Calculated properties

| Formula | Space group | System | Method | Result |
|---|---|---|---|---|
| PdCo8 | I4/mmm | +2% biaxial strain in the (001) plane | DFT (PBEsol) | density of states within about 0.2 eV of the Fermi level 1.075 states/eV per atom; spin polarisation near the Fermi level -71.71 %; largest spin moment on one atom 1.742 μB; energy relative to the unstrained cell 7.309 meV/atom; mean in-plane stress, positive in tension 4.943 GPa |
| HfVInN | P-3m1 | - | DFT (PBEsol) | density of states within about 0.2 eV of the Fermi level 0.505 states/eV per atom; shear modulus (Hill average) 84.62 GPa; Young's modulus (Hill average) 214.9 GPa; elastic constant C11 262.1 GPa; elastic constant C12 106.3 GPa; elastic constant C13 101.3 GPa |
| VHf2WC4 | Pmmm | - | mBEEF | density of states within about 0.2 eV of the Fermi level 0.417 states/eV per atom |
| LaCu | P63/mmc, No. 194 | constrained to the LaIr lattice | HSEsol | density of states within about 0.2 eV of the Fermi level 1.047 states/eV per atom |
| BaSrSn | P4/nmm, No. 129 | constrained to the BaCaSn lattice | DFT (PBEsol) | density of states within about 0.2 eV of the Fermi level 0.085 states/eV per atom |
| PdSn2 | Fm-3m | -3% uniaxial strain along [001] | HSE06 hybrid DFT | density of states within about 0.2 eV of the Fermi level 0.317 states/eV per atom; mean Fermi velocity 11.37 10⁵ m/s; uniaxial stress, positive in tension -1.916 GPa |
| InGeTe2 | R-3m, No. 166 | uniaxially strained by +0.5% along [1-100] | r2SCAN+SOC | density of states within about 0.2 eV of the Fermi level 0.389 states/eV per atom; mean Fermi velocity 7.596 10⁵ m/s; energy relative to the unstrained cell 0.120 meV/atom; uniaxial stress, positive in tension 0.250 GPa |
| TiNbCuAl5 | P4/mmm, No. 123 | - | HISS | density of states within about 0.2 eV of the Fermi level 0.444 states/eV per atom |